Fe2CoNi5 [Cmmm] | HSE06 hybrid DFT | density of states within about 0.4 eV of the Fermi level: 0.220 states/eV per atom | spin polarisation near the Fermi level: -0.98 % | largest spin moment on one atom: 3.507 μB | energy of mixing from Co3Ni5 and Fe3Ni5 in the Cmmm structure: -57.64 meV/atom
HfTi4C5 [R-3m], neutral C-site vacancy (VC) (site 3 of 3), 40-site supercell | HSE06 hybrid DFT | density of states within about 0.4 eV of the Fermi level: 0.143 states/eV per atom
TiAl3 [I4/mmm], vanadium replacing Ti (site 1 of 2), with 25% vanadium | OFR2 | density of states within about 0.4 eV of the Fermi level: 0.408 states/eV per atom
Sc3ZrGe2C2 [P3m1], Mg replacing Sc (MgSc) (site 1 of 3), 1 out of 12 | r2SCAN meta-GGA | density of states within about 0.4 eV of the Fermi level: 0.277 states/eV per atom
ZrTiAu6 [C2/m], neutral antisite Ti on the Au sublattice (TiAu) (next to 8 Au, 2 Ti and 2 Zr), 32-site supercell | vdW-DF-C09 | density of states within about 0.4 eV of the Fermi level: 0.729 states/eV per atom
TiMo2Si2C5 [R3m], neutral Si-site vacancy (VSi) (site 1 of 2), 40-site supercell | r2SCAN+SOC | density of states within about 0.4 eV of the Fermi level: 0.375 states/eV per atom
AuAg14Zn [Amm2] | DFT-LDA | density of states within about 0.4 eV of the Fermi level: 0.252 states/eV per atom
WSiC2 [R3m], Ge replacing C (GeC) (site 3 of 8), with 12.5% germanium | optB88-vdW | density of states within about 0.4 eV of the Fermi level: 0.448 states/eV per atom
BaCaMg4Au6 [I4/mmm] | TPSS | density of states within about 0.4 eV of the Fermi level: 0.406 states/eV per atom
SrLaCu2As2 [P-3m1], neutral Xe at an interstitial site (Xe_i), 24-site supercell | HSE06 hybrid DFT | density of states within about 0.4 eV of the Fermi level: 0.294 states/eV per atom
SrCuGaSi2 [I-4m2], neutral Cu-on-Si antisite, 25-atom cell | HISS | density of states within about 0.4 eV of the Fermi level: 0.167 states/eV per atom
TaPt9Ga2 [P4/mmm], Si substituting for Ga, 1 in 8 | HSE06 hybrid DFT | density of states within about 0.4 eV of the Fermi level: 0.314 states/eV per atom